DFT results

compound	system	method	remark	result
amorphous CaMgSi2O6	reaction Ca-O + H2 → Ca-H + H-O of one molecule with one Ca-O bond, at one 2.47 Å bond picked as typical, with the attacked Ca bonded to 5 O, and the leaving O to 1 Si, 2 Mg and 1 Ca at angles of 92°, 97° and 117° to the bond	PBE0-D3(BJ) on r²SCAN+rVV10 geometries	a learned potential made the glass	calculated E$_{g}$(Γ) before the molecule arrives 6.69 eV; calculated HOMO–LUMO gap of the reactant-complex cell at Γ 6.77 eV; calculated electronic gap of the cell at k = 0 in the transition state (TS) 4.63 eV; calculated E$_{g}$(Γ) of the product cell 5.21 eV
amorphous phase of HfAl$_{2}$O$_{5}$	reaction Al-O + HCl → Al-Cl + H-O of one molecule with one Al-O bond, at one 1.99 Å bond of the attacked AlO5 unit, selected for low transition-state energy, the leaving O bound to 2 Al and 1 Hf at 86° and 130° from the bond	PBE0-D3(BJ) on r²SCAN+rVV10 geometries	a learned potential made the glass; the molecule falls apart with no barrier	calculated E$_{g}$(Γ) of the product cell 6.47 eV
amorphous phase of Si$_{2}$N$_{2}$O	reaction Si-N + HCl → Si-Cl + H-N of one molecule with one Si-N bond, cleavage of one 1.73 Å bond selected for a low-lying TS, attacked Si coordinated to 1 O and 3 N, departing N to 3 Si at 93° and 156° relative to the cleaved bond	PBE0-D3(BJ) on r²SCAN+rVV10 geometries	a learned potential made the glass; the attacked bond doesn't fully break	calculated E$_{g}$(Γ) of the product cell 5.07 eV
amorphous phase of InGaZnO$_{4}$	reaction Zn-O + HCl → Zn-Cl + H-O of one molecule with one Zn-O bond, single 1.92 Å bond chosen for low E$_{TS}$, 4 O around the attacked Zn, 2 Ga and 1 Zn around the leaving O, whose other bonds make 122° and 123° with this one	PBE0-D3(BJ) on r²SCAN+rVV10 geometries	a learned potential made the glass; the molecule falls apart with no barrier; the attacked bond doesn't fully break	calculated E$_{g}$(Γ) of the product cell 3.38 eV
densified amorphous SiO2	reaction Si-O + NH3 → Si-NH2 + H-O of one molecule with one Si-O bond, at one 1.62 Å bond picked as typical, with the attacked Si bonded to 4 O, and the leaving O to 2 Si at an angle of 137° to the bond	PBE0-D3(BJ) on r²SCAN+rVV10 geometries	the glass is a bond-switching model	calculated E$_{g}$(Γ) before the molecule arrives 8.19 eV; calculated HOMO–LUMO gap of the reactant-complex cell at Γ 7.50 eV
amorphous phase of Nb$_{2}$O$_{5}$	reaction Nb-O + HBr → Nb-Br + H-O of one molecule with one Nb-O bond, one bond selected for low E$_{TS}$, r = 3.39 Å, CN(attacked Nb) = 5 O, CN(leaving O) = 2 Nb, θ(Nb–O–Nb) = 113° and 134° relative to the bond	PBE0-D3(BJ) on r²SCAN+rVV10 geometries	a learned potential made the glass; the molecule falls apart with no barrier; the attacked bond doesn't fully break	calculated E$_{g}$(Γ) of the product cell 3.98 eV
F-doped silicon oxide (SiOF) with 7 at.% F (amorphous Si$_{36}$F$_{8}$O$_{68}$ model)	reaction Si-O + HBr → Si-Br + H-O of one molecule with one Si-O bond, one bond chosen for product stability, 1.63 Å long, coordination 4 O at the attacked Si and 2 Si at the leaving O, angle at that O 128°	PBE0-D3(BJ) on r²SCAN+rVV10 geometries	the glass is a bond-switching model; the highest of 2 saddles	calculated electronic gap of the cell at k = 0 in the transition state (TS) 5.20 eV
amorphous phase of ZrSiO$_{4}$	reaction Zr-O + NH3 → Zr-NH2 + H-O of one molecule with one Zr-O bond, local geometry of one site selected for a low transition state: Zr–O 1.98 Å, Zr–O–Zr 103°, 6 O nearest neighbours at the attacked Zr, 2 Zr at the leaving O	PBE0-D3(BJ) on r²SCAN+rVV10 geometries	a learned potential made the glass; the attacked bond doesn't fully break	calculated electronic gap of the cell at k = 0 in the transition state (TS) 5.13 eV; calculated E$_{g}$(Γ) of the product cell 4.96 eV